- gaseous AlMe3(OH2), name: aquatrimethylaluminium: G0W0@ωB97X-D3(BJ)//ωB97X-D3(BJ) (remark: not checked against measurements) binding energy of occupied level 2, counted from the highest, with levels of like energy grouped 11.9 eV, binding energy of occupied level 3, counted from the highest, with levels of like energy grouped 13.0 eV, binding energy of occupied level 4, counted from the highest, with levels of like energy grouped 13.4 eV, binding energy of occupied level 5, counted from the highest, with levels of like energy grouped 15.3 eV, binding energy of occupied level 6, counted from the highest, with levels of like energy grouped 17.5 eV, binding energy of occupied level 7, counted from the highest, with levels of like energy grouped 20.8 eV
- Ta2C (P-3m1), lanthanum substitutional on tantalum, chemical potentials bounded by the elemental phases or spontaneous vacancy formation, competing compounds not considered: PBEsol on r²SCAN geometries (remark: not checked against measurements) heat of solution of bulk lanthanum at the Ta-rich limit 4.43 eV, heat of solution of bulk lanthanum at the C-rich limit 3.43 eV